DFT results

## hexagonal intermetallic Fe11Co in P-6m2
optB86b-vdW results
remark: doubtful: it includes the strain energy of another functional's geometry
heat of formation: 0.01 eV per atom